First-principles data

1. Si2GeSn in P-4m2, -1.2% biaxial strain in the (001) plane: DFT (PBE) (remark: without LO-TO splitting) maximum zone-center phonon frequency (no LO-TO splitting) 373 1/cm
2. PbGaAlTe4 in I222: DFT (PBE) formation enthalpy -0.4 eV atom⁻¹